Computed values

gaseous C2H3Cl, name: chloroethylene; ωB97M-V//ωB97X-D3(BJ) (remark: the ion is at best metastable); Cl 3p character of the added electron's orbital in the dissociated anion 82 %; C 2p character of the added electron's orbital in the dissociated anion 14 %; excess-electron orbital RMS radius, dissociated anion 1.9 Å